Computed values

WAlO4 (Cmmm), biaxially strained by +2% in the (001) plane, cell otherwise fixed
functional: HSE06
lowest zone-centre optic mode frequency (negative when imaginary): 177.7 1/cm

InAl3Sb4 (P3m1)
functional: HSE06
cell volume per atom: 30.7 Å^3/atom

Al5P2SbAs2 (C2)
functional: HSE12s+SOC
remark: doubtful: it includes the strain energy of another functional's geometry
energy relative to the composition-weighted average of Al5P2As3 and Al5P2Sb3 in their C2 forms: 9.963 meV atom⁻¹

K2PtCl6-type Rb2WCl6
functional: LDA
DOS within ~0.2 eV of E_F: 1.203 states/eV per atom

NbAgNi4 (F-43m)
functional: HSEsol
B_0: 230 GPa

BaSc2As2 (I4/mmm)
functional: r2SCAN+SOC
cell volume per atom: 27.1 Å^3/atom

zinc-blende AlAs (F-43m), +1.5% biaxial strain in the (110) plane
functional: PBEsol
calculated band gap: 1.24 eV
lab value: unstrained AlAs (F-43m): band gap 2.16 eV (298 K)

Ba3FeBi2O9 (P-3m1)
functional: PET-OMat-S (machine-learned potential)
VRH shear modulus G: 65.08 GPa
VRH Young's modulus: 164.0 GPa
elastic modulus C11: 199.2 GPa
elastic modulus C12: 71.73 GPa
elastic modulus C13: 70.71 GPa
elastic modulus C33: 201.1 GPa

PtGeSi (F-43m)
functional: HSE06
cell volume per atom: 16.9 Å^3/atom

Zn6SeSTe4 (I222), -0.8% equibiaxial strain in (010)
functional: r2SCAN
remark: without LO-TO splitting
highest-frequency Γ mode without LO–TO splitting: 267 1/cm

LaBiRuAlO6 (R3), P = 6 GPa
functional: BEEF-vdW
DOS within ~0.2 eV of E_F: 0.451 states/eV per atom
spin polarization near the Fermi level: -94.87 %
highest spin moment of any atom: 0.730 Bohr magnetons

In2GaAl2As5 (I-4m2)
functional: PET-OMAD-S (machine-learned potential)
remark: without LO-TO splitting
highest-frequency Γ mode without LO–TO splitting: 361 1/cm